Q: What does WC give for Mo₂WB₆ (space group #166) (remark: doubtful: it includes the strain energy of another functional's geometry)?
A: The energy of mixing from MoB2 and WB2 in the P6/mmm structure is -13.09 meV/atom.